Relaxed structures from a DFT study of SiHCl3 adsorbed on Ni/Si-terminated NiSi(010) (axes b < a < c)

They can include metastable forms and reference structures, such as a clean host or a free molecule. Learned potentials proposed many of the starting structures, and made any amorphous part.

A slab (Cl3HNi40Si41), relaxed in rev-vdW-DF2 with the first 32 atoms held:
85
Lattice="11.2008 0 0 -5.6004 10.3126 0 0 0 25" pbc="T T F"
Ni 1.742 0.04 6
Ni 7.342 0.04 6
Si -0.473 0.931 6
Si 5.128 0.931 6
Ni 1.058 2.618 6
Ni 6.659 2.618 6
Si 3.273 3.509 6
Si 8.873 3.509 6
Ni 1.742 5.196 6
Ni 7.343 5.196 6
Si -0.473 6.087 6
Si 5.128 6.087 6
Ni 1.058 7.774 6
Ni 6.659 7.774 6
Si -2.328 8.666 6
Si 3.273 8.666 6
Si 2.328 1.647 7.682
Si 7.928 1.647 7.682
Ni -1.058 2.538 7.682
Ni 4.542 2.538 7.682
Si 0.473 4.225 7.682
Si 6.073 4.225 7.682
Ni -1.742 5.117 7.682
Ni 3.858 5.117 7.682
Si -3.273 6.803 7.682
Si 2.328 6.803 7.682
Ni -1.058 7.695 7.682
Ni 4.542 7.695 7.682
Si 0.473 9.382 7.682
Si 6.073 9.382 7.682
Ni -1.742 10.273 7.682
Ni 3.858 10.273 7.682
Si 5.151 0.927 9.332
Si -0.46 0.961 9.347
Ni 6.666 2.628 9.345
Si 3.259 3.533 9.34
Ni 7.345 5.202 9.344
Si -0.445 6.084 9.346
Si -2.35 8.681 9.335
Ni 7.349 0.047 9.356
Ni 1.74 0.063 9.369
Ni 1.06 2.647 9.363
Si 8.87 3.503 9.351
Ni 1.746 5.205 9.354
Si 5.127 6.093 9.359
Ni 1.063 7.783 9.369
Ni 6.65 7.787 9.355
Si 3.266 8.663 9.353
Ni 4.543 2.543 10.95
Si 7.916 1.651 11.049
Si 6.086 4.222 11.029
Ni -1.73 5.11 10.989
Si -3.261 6.793 11.026
Ni -1.071 7.71 10.985
Ni 4.517 7.694 11.047
Si 0.459 9.386 11.042
Si 6.061 9.363 11.036
Ni -1.726 10.296 11.016
Ni 3.866 10.294 10.993
Si 2.321 1.67 11.061
Ni -1.071 2.55 11.07
Si 0.496 4.21 11.096
Ni 3.873 5.117 11.066
Si 2.322 6.759 11.059
Ni 1.751 0.069 12.562
Ni 7.312 0.088 12.586
Si -0.376 0.894 12.624
Ni 6.629 2.663 12.594
Si 3.292 3.448 12.648
Ni 7.36 5.234 12.584
Si -0.472 6.09 12.615
Ni 1.045 7.793 12.567
Ni 6.687 7.81 12.578
Si 3.178 8.691 12.633
Si 5.165 0.928 12.68
Ni 1.118 2.663 12.716
Si 8.773 3.484 12.682
Si 5.244 6.078 12.663
Si -2.388 8.647 12.65
Ni 1.723 5.197 12.807
H 2.317 6.106 13.897
Si 1.638 4.798 14.99
Cl 0.562 2.971 15.273
Cl 3.42 4.444 16
Cl 0.562 6.129 16.159

A slab (Cl3HNi40Si41), relaxed in rev-vdW-DF2 with the first 32 atoms held:
85
Lattice="11.2008 0 0 -5.6004 10.3126 0 0 0 25" pbc="T T F"
Ni 1.742 0.04 6
Ni 7.342 0.04 6
Si -0.473 0.931 6
Si 5.128 0.931 6
Ni 1.058 2.618 6
Ni 6.659 2.618 6
Si 3.273 3.509 6
Si 8.873 3.509 6
Ni 1.742 5.196 6
Ni 7.343 5.196 6
Si -0.473 6.087 6
Si 5.128 6.087 6
Ni 1.058 7.774 6
Ni 6.659 7.774 6
Si -2.328 8.666 6
Si 3.273 8.666 6
Si 2.328 1.647 7.682
Si 7.928 1.647 7.682
Ni -1.058 2.538 7.682
Ni 4.542 2.538 7.682
Si 0.473 4.225 7.682
Si 6.073 4.225 7.682
Ni -1.742 5.117 7.682
Ni 3.858 5.117 7.682
Si -3.273 6.803 7.682
Si 2.328 6.803 7.682
Ni -1.058 7.695 7.682
Ni 4.542 7.695 7.682
Si 0.473 9.382 7.682
Si 6.073 9.382 7.682
Ni -1.742 10.273 7.682
Ni 3.858 10.273 7.682
Ni 7.36 0.044 9.349
Si 5.165 0.916 9.31
Ni 6.671 2.629 9.329
Si 3.241 3.543 9.324
Ni 7.349 5.205 9.347
Si -2.366 8.686 9.32
Ni 1.725 0.067 9.382
Si -0.478 0.958 9.358
Ni 1.051 2.642 9.353
Si 8.877 3.508 9.356
Ni 1.741 5.213 9.367
Si -0.447 6.071 9.351
Si 5.111 6.1 9.369
Ni 1.069 7.78 9.379
Ni 6.642 7.783 9.356
Si 3.275 8.662 9.368
Ni 4.555 2.538 10.873
Ni -1.07 7.718 10.941
Si 7.894 1.645 11.046
Si 6.072 4.228 11.007
Ni -1.713 5.099 11.03
Si -3.245 6.789 11.019
Si 6.06 9.348 11.041
Si 0.444 9.416 11.017
Ni -1.727 10.299 10.99
Ni 3.863 10.298 11.044
Si 2.339 1.704 11.058
Ni -1.072 2.538 11.085
Si 0.518 4.173 11.103
Ni 3.86 5.12 11.075
Si 2.295 6.744 11.111
Ni 4.497 7.698 11.084
Ni 1.788 0.065 12.527
Ni 7.264 0.11 12.6
Si -0.315 0.899 12.616
Ni 6.583 2.667 12.579
Ni 7.346 5.233 12.564
Si -0.448 6.122 12.598
Ni 0.987 7.845 12.554
Ni 6.705 7.799 12.57
Si -2.36 8.63 12.639
Si 3.12 8.696 12.643
Si 5.109 0.941 12.689
Si 3.408 3.419 12.654
Si 8.726 3.473 12.656
Si 5.245 6.068 12.67
Ni 1.694 5.128 12.778
Ni 1.173 2.646 12.852
H 0.429 2.322 14.172
Si 1.152 3.856 14.8
Cl 2.287 5.746 15.048
Cl -0.684 4.409 15.628
Cl 2.17 2.775 16.253

A slab (Cl3HNi40Si41), relaxed in rev-vdW-DF2 with the first 32 atoms held:
85
Lattice="11.2008 0 0 -5.6004 10.3126 0 0 0 25" pbc="T T F"
Ni 1.742 0.04 6
Ni 7.342 0.04 6
Si -0.473 0.931 6
Si 5.128 0.931 6
Ni 1.058 2.618 6
Ni 6.659 2.618 6
Si 3.273 3.509 6
Si 8.873 3.509 6
Ni 1.742 5.196 6
Ni 7.343 5.196 6
Si -0.473 6.087 6
Si 5.128 6.087 6
Ni 1.058 7.774 6
Ni 6.659 7.774 6
Si -2.328 8.666 6
Si 3.273 8.666 6
Si 2.328 1.647 7.682
Si 7.928 1.647 7.682
Ni -1.058 2.538 7.682
Ni 4.542 2.538 7.682
Si 0.473 4.225 7.682
Si 6.073 4.225 7.682
Ni -1.742 5.117 7.682
Ni 3.858 5.117 7.682
Si -3.273 6.803 7.682
Si 2.328 6.803 7.682
Ni -1.058 7.695 7.682
Ni 4.542 7.695 7.682
Si 0.473 9.382 7.682
Si 6.073 9.382 7.682
Ni -1.742 10.273 7.682
Ni 3.858 10.273 7.682
Ni 7.344 0.047 9.35
Si -0.467 0.944 9.35
Si 5.135 0.925 9.348
Ni 1.056 2.623 9.345
Ni 6.661 2.626 9.344
Si 3.253 3.514 9.345
Si 8.867 3.513 9.349
Si -0.45 6.083 9.338
Si -2.352 8.701 9.334
Ni 1.734 0.066 9.366
Ni 1.752 5.206 9.362
Ni 7.346 5.205 9.355
Si 5.132 6.106 9.354
Ni 1.067 7.786 9.361
Ni 6.654 7.799 9.372
Si 3.267 8.669 9.355
Ni -1.059 7.714 10.941
Si 7.913 1.642 11.039
Ni -1.071 2.543 11.05
Ni 4.537 2.536 10.972
Si 0.475 4.185 11.012
Si 6.061 4.223 11.028
Ni -1.708 5.114 11.03
Ni 3.856 5.139 11.033
Si -3.247 6.787 11.021
Si 0.474 9.391 11.04
Ni 3.866 10.289 11.015
Si 2.309 1.649 11.092
Si 2.311 6.787 11.079
Ni 4.519 7.715 11.051
Si 6.084 9.397 11.077
Ni -1.731 10.293 11.059
Ni 7.34 0.085 12.598
Si -0.412 0.933 12.627
Ni 6.637 2.664 12.582
Si 3.293 3.496 12.627
Ni 1.672 5.152 12.623
Ni 7.338 5.235 12.57
Ni 1.034 7.818 12.587
Ni 6.687 7.797 12.56
Si -2.378 8.613 12.621
Ni 1.726 0.082 12.698
Si 5.205 0.919 12.678
Si 8.763 3.494 12.66
Si -0.457 6.139 12.656
Si 5.215 6.077 12.664
Si 3.177 8.653 12.678
Ni 1.095 2.661 12.835
H 0.779 4.062 13.561
Si 1.131 2.127 15.004
Cl 2.082 0.239 15.317
Cl -0.701 1.935 15.986
Cl 2.252 3.401 16.209

A slab (Cl3HNi40Si41), relaxed in rev-vdW-DF2 with the first 32 atoms held:
85
Lattice="11.2008 0 0 -5.6004 10.3126 0 0 0 25" pbc="T T F"
Ni 1.742 0.04 6
Ni 7.342 0.04 6
Si -0.473 0.931 6
Si 5.128 0.931 6
Ni 1.058 2.618 6
Ni 6.659 2.618 6
Si 3.273 3.509 6
Si 8.873 3.509 6
Ni 1.742 5.196 6
Ni 7.343 5.196 6
Si -0.473 6.087 6
Si 5.128 6.087 6
Ni 1.058 7.774 6
Ni 6.659 7.774 6
Si -2.328 8.666 6
Si 3.273 8.666 6
Si 2.328 1.647 7.682
Si 7.928 1.647 7.682
Ni -1.058 2.538 7.682
Ni 4.542 2.538 7.682
Si 0.473 4.225 7.682
Si 6.073 4.225 7.682
Ni -1.742 5.117 7.682
Ni 3.858 5.117 7.682
Si -3.273 6.803 7.682
Si 2.328 6.803 7.682
Ni -1.058 7.695 7.682
Ni 4.542 7.695 7.682
Si 0.473 9.382 7.682
Si 6.073 9.382 7.682
Ni -1.742 10.273 7.682
Ni 3.858 10.273 7.682
Si -0.456 0.933 9.343
Si 8.855 3.518 9.344
Si -0.457 6.099 9.344
Si -2.337 8.671 9.347
Si 3.262 8.675 9.347
Ni 1.747 0.048 9.354
Ni 7.345 0.054 9.361
Si 5.137 0.947 9.35
Ni 1.063 2.63 9.353
Ni 6.655 2.633 9.358
Si 3.275 3.515 9.361
Ni 1.751 5.204 9.358
Ni 7.34 5.205 9.367
Si 5.137 6.09 9.355
Ni 1.059 7.789 9.354
Ni 6.656 7.787 9.356
Si 2.322 1.635 11.045
Ni -1.071 2.541 10.988
Si 0.459 4.223 11.03
Ni -1.725 5.133 11.008
Ni 3.88 5.125 11.04
Si -3.263 6.81 11.039
Si 2.336 6.8 11.043
Ni -1.077 7.705 11.023
Ni 4.527 7.706 11.02
Si 0.468 9.371 11.036
Si 6.064 9.383 11.039
Ni -1.727 10.282 11.012
Ni 3.874 10.284 11.02
Si 7.929 1.652 11.057
Ni 4.526 2.539 11.058
Si 6.077 4.195 11.067
Ni 1.729 0.074 12.59
Ni 7.345 0.065 12.579
Ni 1.032 2.652 12.579
Si 8.844 3.492 12.649
Ni 1.721 5.233 12.576
Ni 7.361 5.231 12.573
Si 5.226 6.091 12.642
Ni 1.059 7.808 12.584
Ni 6.67 7.823 12.582
Si -0.414 0.913 12.671
Si 5.211 0.886 12.654
Ni 6.684 2.644 12.661
Si 3.154 3.492 12.651
Si -0.407 6.074 12.664
Si 3.196 8.641 12.67
Si -2.397 8.658 12.676
H 6.351 2.876 14.508
Si 6.26 3.537 15.862
Cl 7.661 5.022 15.997
Cl 4.388 4.331 16.091
Cl 6.601 2.12 17.29

A slab (Cl3HNi40Si41), relaxed in rev-vdW-DF2 with the first 32 atoms held:
85
Lattice="11.2008 0 0 -5.6004 10.3126 0 0 0 25" pbc="T T F"
Ni 1.742 0.04 6
Ni 7.342 0.04 6
Si -0.473 0.931 6
Si 5.128 0.931 6
Ni 1.058 2.618 6
Ni 6.659 2.618 6
Si 3.273 3.509 6
Si 8.873 3.509 6
Ni 1.742 5.196 6
Ni 7.343 5.196 6
Si -0.473 6.087 6
Si 5.128 6.087 6
Ni 1.058 7.774 6
Ni 6.659 7.774 6
Si -2.328 8.666 6
Si 3.273 8.666 6
Si 2.328 1.647 7.682
Si 7.928 1.647 7.682
Ni -1.058 2.538 7.682
Ni 4.542 2.538 7.682
Si 0.473 4.225 7.682
Si 6.073 4.225 7.682
Ni -1.742 5.117 7.682
Ni 3.858 5.117 7.682
Si -3.273 6.803 7.682
Si 2.328 6.803 7.682
Ni -1.058 7.695 7.682
Ni 4.542 7.695 7.682
Si 0.473 9.382 7.682
Si 6.073 9.382 7.682
Ni -1.742 10.273 7.682
Ni 3.858 10.273 7.682
Ni 1.777 0.046 9.342
Si -0.398 0.945 9.284
Ni 6.624 2.629 9.349
Si 8.844 3.535 9.306
Si -0.458 6.109 9.343
Si 5.142 6.083 9.345
Si 3.218 8.645 9.317
Ni 7.317 0.047 9.372
Si 5.113 0.929 9.365
Ni 1.088 2.637 9.36
Si 3.289 3.487 9.385
Ni 1.759 5.21 9.368
Ni 7.333 5.208 9.351
Ni 1.043 7.79 9.356
Ni 6.677 7.795 9.396
Si -2.314 8.671 9.357
Ni 3.878 10.296 10.837
Ni -1.066 2.56 10.916
Ni 4.527 7.703 10.95
Si 7.974 1.696 10.957
Si 0.471 4.224 11.006
Si 6.032 4.186 11.04
Ni -1.714 5.117 10.99
Ni 3.852 5.117 11.026
Si -3.264 6.761 11.048
Si 6.046 9.449 11.039
Si 2.292 1.556 11.099
Ni 4.496 2.488 11.143
Si 2.32 6.848 11.092
Ni -1.079 7.705 11.063
Si 0.503 9.338 11.107
Ni -1.703 10.251 11.076
Ni 7.511 0.121 12.475
Ni 0.956 2.64 12.546
Ni 6.577 7.795 12.49
Si 10.577 0.941 12.633
Ni 6.745 2.648 12.56
Ni 1.733 5.225 12.565
Ni 7.345 5.177 12.551
Si 5.197 6.035 12.645
Si -0.355 6.079 12.596
Si -2.542 8.681 12.589
Si 3.34 8.689 12.632
Si 5.326 0.888 12.698
Si 3.116 3.481 12.653
Si 8.88 3.464 12.672
Ni 1.552 0.101 12.768
Ni 1.143 7.852 12.773
H -1.862 8.776 14.078
Si -1.032 10.172 14.689
Cl 2.405 0.581 14.843
Cl 0.498 8.507 14.967
Cl 5.053 0.729 16.52
